Formula; Space group; Case; Method; Remark; Result
tetragonal Ba2Pt3CuSn4; No. 115; -; DFT-PBEsol; -; electronic density of states near the Fermi level (within about 0.2 eV) 0.505 states/eV per atom
rhombohedral Mn2Ni3; No. 166; -3.6% isotropic strain within the (10-10) plane; SOGGA11; doubtful; "electronic density of states near the Fermi level (within about 0.2 eV) 1.694 states/eV per atom; maximum spin magnetic moment on a single atom 0.341 Bohr magnetons"